DFT results

baddeleyite-type hafnium oxide, Si_Hf–Li_i complex, charge -1, C1 symmetry, local vibrational mode: the only one, mainly a stretch of O-Si
functional: PBEsol at r2SCAN's lattice
remark: its lab check passed, but had no case like this; may lie within the host's longitudinal optical band
harmonic wavenumber: 808 cm-1

4H-silicon carbide in P6_3mc, no. 186, C_i–C_i complex, 4H polytype, charge 0, Cs symmetry, local vibrational mode: the 7th highest of 7, mostly of atoms other than the defect's C and C, in a phonon gap
functional: r2SCAN
remark: its lab check passed, but had no case like this
harmonic wavenumber: 715 cm-1
harmonic wavenumber (¹³C in place of ¹²C at both of the defect's C): 714 cm-1
harmonic wavenumber (¹³C in place of ¹²C at a C 1.44 Å from the defect's C): 706 cm-1

β-Si3N4(0001) with NH2 and NH coverages of 6.0 and 6.0 nm⁻², band of the Mo-F stretch of F bonded to Mo (2 modes per cell) at the reacting site after the step N-MoF5* + N2H4 → N-MoF4(NHNH2)* + HF (earlier: MoF6 binds at N-H and loses F as HF; one surface proton had also moved), 1.5 nm² cell
functional: rev-vdW-DF2
remark: such values missed their lab check in r2SCAN+rVV10; the product may have lower forms; less sure, as it couples to atoms that were held
harmonic wavenumber (intensity-weighted mean): 530 cm-1

hydroxylated (10-10) surface of wurtzite ZnO (3.0 terminal OH/nm², 3.0 bridging OH/nm², 3.0 H2O/nm²), band of the scissor of OH2 bonded to Zn (4 modes per cell), 1.3 nm² cell
functional: rev-vdW-DF2
remark: such values missed their lab check in r2SCAN+rVV10
harmonic wavenumber (intensity-weighted mean): 1641 cm-1

bixbyite In2O3 in Ia-3, Ga on In's site next to interstitial H, charge +1, C1 symmetry, local vibrational mode: the 2nd highest of 4, a bend or wag of H across its bond to O
functional: RPBE at r2SCAN's lattice
harmonic wavenumber: 999 cm-1

gaseous Li(OH)⁻, doublet, anion of: hydroxolithium
functional: ωB97X-D3(BJ)
remark: more diffuse functions might bind the anion more
harmonic wavenumber (mode 1 of 4 in ascending order): 266 cm-1
harmonic wavenumber (mode 2 of 4 in ascending order): 274 cm-1
harmonic wavenumber (mode 3 of 4 in ascending order): 820 cm-1
harmonic wavenumber (mode 4 of 4 in ascending order): 4031 cm-1

Si(110) surface with all other sites capped by H, band of the antisymmetric Si-H stretch of SiH3 bonded to Si (one mode per cell) at the reacting site before the step SiH3* → SiH* + H2(g) (at two bonded surface atoms (Si-SiH3 and Si-H)), 1.3 nm² cell
functional: PBEsol
harmonic wavenumber: 2136 cm-1

bare α-Al2O3(0001), band of the rock of CH3 bonded to N (the 3rd highest in wavenumber of 3 such; 2 modes per cell) at the reacting site after the step SiMe3(NMe2) → SiMe3* + NMe2*, 1.4 nm² cell
functional: r2SCAN+rVV10
remark: such values missed their lab check in r2SCAN+rVV10; the product may have lower forms
harmonic wavenumber (intensity-weighted mean): 1094 cm-1
harmonic wavenumber with D in place of H: 840 cm-1

α-quartz SiO2 in P3221, C on Si's site next to interstitial Cu, charge +1, C2 symmetry, local vibrational mode: the 2nd highest of 4, in a phonon gap
functional: r2SCAN
remark: its lab check passed, but had no case like this; the structure may be metastable in r2SCAN
harmonic wavenumber: 977 cm-1
harmonic wavenumber (¹³C in place of ¹²C at the defect's C): 962 cm-1

gaseous GeF(OH)⁺, doublet, cation of: fluoro(hydroxo)germanium
functional: ωB97X-D3(BJ)
harmonic wavenumber (mode 1 of 6 in ascending order): 218 cm-1
harmonic wavenumber (mode 2 of 6 in ascending order): 387 cm-1
harmonic wavenumber (mode 3 of 6 in ascending order): 729 cm-1
harmonic wavenumber (mode 4 of 6 in ascending order): 785 cm-1
harmonic wavenumber (mode 5 of 6 in ascending order): 870 cm-1
harmonic wavenumber (mode 6 of 6 in ascending order): 3744 cm-1

hydroxylated monoclinic ZrO2(-111), with 4.5 bridging OH per nm², gain peak (mostly the antisymmetric deformation of CH3 bonded to Si) in the infrared difference spectrum (after less before, reacting groups only, field normal to the surface, 20 cm-1 line width) of the step O-H* + SiMe3(NMe2) → O-SiMe3* + HNMe2, 1.3 nm² cell
functional: r2SCAN+rVV10
remark: such values missed their lab check in r2SCAN+rVV10; the product may have lower forms
harmonic wavenumber: 1460 cm-1

2H-WSe2 in P63/mmc, interstitial H next to interstitial H, 2H polytype, at the measured lattice, charge 0, Ci but nearly C2h symmetry, local vibrational mode: the highest of 5, mainly a stretch of H-H
functional: r2SCAN
harmonic wavenumber: 4157 cm-1
harmonic wavenumber (D in place of H at both of the defect's H): 2940 cm-1

hydroxylated MgO(111), with 13.1 bridging OH per nm², band of the rock of CH3 bonded to Si (the 2nd highest in wavenumber of 3 such; 2 modes per cell) at the reacting site after the step O-H* + SiMe3(NMe2) → O-SiMe3* + HNMe2, 0.9 nm² cell
functional: r2SCAN+rVV10
remark: such values missed their lab check in r2SCAN+rVV10; the product may have lower forms
harmonic wavenumber (intensity-weighted mean): 763 cm-1
harmonic wavenumber with D in place of H: 616 cm-1

ordered Hf0.5Zr0.5O2 in Pc, no. 7, H_i–O_i complex, polar orthorhombic phase, Hf and Zr in alternate (001) planes, charge -1, at a 3-fold site of O, C1 symmetry, local vibrational mode: the 3rd highest of 3 found about its light atoms, a bend or wag of H across its bond to O
functional: r2SCAN
remark: further local modes may be missing
harmonic wavenumber: 916 cm-1
harmonic wavenumber (¹⁸O in place of ¹⁶O at the defect's O): 914 cm-1

clean Si0.5Ge0.5(001)-2×1, band of the symmetric Si-Cl stretch of Cl bonded to Si (mixed with the Si-Si stretch of SiH bonded to two Cl and Si; one mode per cell) at the reacting site after the step SiH2Cl2(g) → SiHCl2* + H* (at the two atoms of one dimer (bare Si and bare Si)), 2.5 nm² cell
functional: r2SCAN+rVV10
remark: the product may have lower forms
harmonic wavenumber: 534 cm-1

H-terminated diamond(111) (one H per surface C atom), band of the bend of CH bonded to three C (mixed with the umbrella of CH3 bonded to Si; 7 modes per cell) at the reacting site after the step C-H* + SiMe3(NMe2) → C-SiMe3* + HNMe2, 0.9 nm² cell
functional: r2SCAN+rVV10
remark: the product may have lower forms
harmonic wavenumber (intensity-weighted mean): 1270 cm-1
harmonic wavenumber with D in place of H: 1062 cm-1

bare Ru(0001), band of the torsion of CH3 bonded to Ru and Si (2 modes per cell) at the reacting site before the step Cl* + SiMe3* → SiMe3Cl (earlier: SiMe3Cl dissociates at its bond to Cl), 1.0 nm² cell
functional: rev-vdW-DF2
remark: such values missed their lab check in r2SCAN+rVV10
harmonic wavenumber (intensity-weighted mean): 328 cm-1

gaseous BFCl2⁻, doublet, anion of: dichlorofluoroborane
functional: ωB97X-D3(BJ)
harmonic wavenumber (mode 1 of 6 in ascending order): 218 cm-1
harmonic wavenumber (mode 2 of 6 in ascending order): 302 cm-1
harmonic wavenumber (mode 3 of 6 in ascending order): 390 cm-1
harmonic wavenumber (mode 4 of 6 in ascending order): 565 cm-1
harmonic wavenumber (mode 5 of 6 in ascending order): 661 cm-1
harmonic wavenumber (mode 6 of 6 in ascending order): 1066 cm-1

gaseous PdOF, name: fluorooxopalladium
functional: ωB97X-D3(BJ)
harmonic wavenumber (mode 1 of 4 in ascending order): 156 cm-1
harmonic wavenumber (mode 2 of 4 in ascending order): 159 cm-1
harmonic wavenumber (mode 3 of 4 in ascending order): 601 cm-1
harmonic wavenumber (mode 4 of 4 in ascending order): 770 cm-1

gaseous PtOBr2, name: dibromooxoplatinum
functional: ωB97X-D3(BJ)
remark: a ground state's spin is unsure
harmonic wavenumber (mode 1 of 6 in ascending order): 50 cm-1
harmonic wavenumber (mode 2 of 6 in ascending order): 71 cm-1
harmonic wavenumber (mode 3 of 6 in ascending order): 104 cm-1
harmonic wavenumber (mode 4 of 6 in ascending order): 250 cm-1
harmonic wavenumber (mode 5 of 6 in ascending order): 287 cm-1
harmonic wavenumber (mode 6 of 6 in ascending order): 918 cm-1

GaAs(100)-(2×2), ending in As dimers with one H each, band of the bend of AsH bonded to As and two Ga (the higher in wavenumber of 2 such; 4 modes per cell), 1.3 nm² cell
functional: r2SCAN+rVV10
harmonic wavenumber (intensity-weighted mean): 630 cm-1
harmonic wavenumber with D in place of H: 449 cm-1

gaseous HfCl2Br⁻, singlet, anion of: bromodichlorohafnium
functional: ωB97X-D3(BJ)
harmonic wavenumber (mode 1 of 6 in ascending order): 37 cm-1
harmonic wavenumber (mode 2 of 6 in ascending order): 52 cm-1
harmonic wavenumber (mode 3 of 6 in ascending order): 67 cm-1
harmonic wavenumber (mode 4 of 6 in ascending order): 220 cm-1
harmonic wavenumber (mode 5 of 6 in ascending order): 324 cm-1
harmonic wavenumber (mode 6 of 6 in ascending order): 329 cm-1